LDA gives the (100) intermetallic MgAgCu₂ surface (I4/mmm, #139) (5.8 Å thick) a density of electronic states g(E) within roughly 0.2 eV on either side of the Fermi level of 0.337 states/eV per atom.
HSEsol+SOC gives the (110) intermetallic Ag₂In₃Sn₂ surface (C2/m, #12) (8.4 Å thick) (remark: doubtful) a density of electronic states g(E) within roughly 0.2 eV on either side of the Fermi level of 0.314 states/eV per atom.
PBEsol gives the (001) surface of NiPt (I41/amd) (5.7 Å film) a density of electronic states g(E) within roughly 0.2 eV on either side of the Fermi level of 1.864 states/eV per atom, a spin polarization ratio near the Fermi energy of -30.43 %, a maximum atom-resolved spin moment of 0.728 μ_B and a M_orb for the most magnetic atomic species of 0.021 μ_B.
PBEsol predicts that the (100) face of strontium ruthenium rhodium silicide (SrRuRhSi₂) (I4̄m2, #119) (8.3 Å thick) has a density of electronic states g(E) within roughly 0.2 eV on either side of the Fermi level of 0.612 states/eV per atom.